DFT results

amorphous indium gallium zinc oxide with an atomic ratio of In:Ga:Zn = 3:1:1, O atom (bonded to 3 In and 1 Ga; 2.35 Å from the defect) at an O vacancy (charge +2; the missing O was bonded to 2 In, 1 Ga and 1 Zn; nearest metals Zn at 2.1 Å, In at 2.4 Å, Ga at 2.5 Å, In at 2.7 Å and Zn at 3.3 Å) / r2SCAN (remark: not checked against measurements; a learned potential made the glass; includes a lasting rearrangement of the glass; without the cell's charged background, about 0.2 eV higher per unit of positive charge; with the core hole its sign may differ) / O 1s BE shift (initial state only) vs. mean O BE of the defect-free film 0.52 eV / O 1s binding energy shift without final-state effects, relative to the same atom in the absence of the defect 0.36 eV